Computed values

ωB97M-V//ωB97X-D3(BJ) run on gaseous S(OiPr)2, name: diisopropoxosulfur (remark: not checked against measurements) finished: vertical ionization potential = 8.35 eV, adiabatic ionization energy = 7.64 eV, adiabatic electron affinity = 0.07 eV, VDE of the anion = 2.55 eV
B2GP-PLYP-D3(BJ)//ωB97X-D3(BJ) run on gaseous MoCl5(NMe3), name: pentachloro(trimethylamine)molybdenum (remark: not checked against measurements; this method's vertical and adiabatic electronic energies are in an impossible order, so at least one is poor) finished: vertical ionization potential = 8.10 eV, adiabatic ionisation energy (cation relaxes to weakly associated fragments) = 8.28 eV
PBE0-D3(BJ)//ωB97X-D3(BJ) run on gaseous SbMe2(OiPr), name: isopropoxodimethylantimony (remark: not checked against measurements) finished: vertical ionization potential = 8.36 eV, adiabatic ionization energy = 7.86 eV
r2SCAN-D4//ωB97X-D3(BJ) run on gaseous BPhCl2, name: dichloro(phenyl)borane (remark: not checked against measurements) finished: vertical ionization potential = 9.41 eV, adiabatic ionization energy = 9.17 eV, electron affinity at the fixed neutral geometry = 0.70 eV, adiabatic electron affinity = 0.93 eV, VDE of the anion = 1.02 eV
B2GP-PLYP-D3(BJ)//ωB97X-D3(BJ) run on gaseous Nb(SiMe3)Cl4, name: tetrachloro(trimethylsilyl)niobium (remark: not checked against measurements) finished: vertical ionization potential = 8.72 eV, first adiabatic ionization energy (cation relaxes to a rearranged structure) = 6.85 eV, electron affinity at the fixed neutral geometry = 2.03 eV, adiabatic electron affinity = 2.53 eV, VDE of the anion = 2.91 eV
CCSD(T)//ωB97X-D3(BJ) run on gaseous BBr3(PMe3), name: tribromo(trimethylphosphine)boron (remark: not checked against measurements) finished: vertical ionization potential = 9.36 eV, adiabatic ionization energy = 8.92 eV, AEA (anion consists of loosely bound fragments) = 0.46 eV, vertical detachment energy of the anion (weakly bound fragments) = 3.19 eV
ωB97M-V//ωB97X-D3(BJ) run on gaseous RuH(iPr-amd)(CO)2, name: dicarbonyl(N,N'-diisopropylacetamidinato)hydridoruthenium (remark: not checked against measurements) finished: vertical ionization potential = 7.28 eV, adiabatic ionization energy = 7.02 eV, electron affinity at the fixed neutral geometry = 0.48 eV, adiabatic electron affinity = 0.78 eV, VDE of the anion = 1.53 eV
CCSD(T)//ωB97X-D3(BJ) run on gaseous nacnac, name: the neutral radical of the N,N'-dimethyl-2,4-pentanediiminato ligand (remark: not checked against measurements) finished: vertical ionization potential = 7.73 eV, first adiabatic ionization energy (cation relaxes to a rearranged structure) = 4.48 eV, electron affinity at the fixed neutral geometry = 1.33 eV, VDE of the anion = 1.91 eV
PBE0-D3(BJ)//ωB97X-D3(BJ) run on gaseous BCl2(NC4H8), name: dichloro(pyrrolidino)borane finished: vertical ionization potential = 9.08 eV
CCSD(T)//ωB97X-D3(BJ) run on gaseous SiMe2Ph, name: dimethyl(phenyl)silicon (remark: not checked against measurements) finished: vertical ionization potential = 6.87 eV, adiabatic ionization energy = 5.94 eV, electron affinity at the fixed neutral geometry = 0.68 eV, adiabatic electron affinity = 1.21 eV, VDE of the anion = 1.70 eV
PBE0-D3(BJ)//ωB97X-D3(BJ) run on gaseous S(NEt2)2, name: bis(diethylamido)sulfur (remark: not checked against measurements) finished: vertical ionization potential = 7.85 eV, adiabatic ionization energy = 6.77 eV
r2SCAN-D4//ωB97X-D3(BJ) run on gaseous V(SiMe3)Cl3, name: trichloro(trimethylsilyl)vanadium (remark: not checked against measurements) finished: vertical ionization potential = 7.91 eV, first adiabatic ionization energy (cation relaxes to a rearranged structure) = 6.75 eV, electron affinity at the fixed neutral geometry = 2.28 eV, adiabatic electron affinity = 2.91 eV, VDE of the anion = 3.25 eV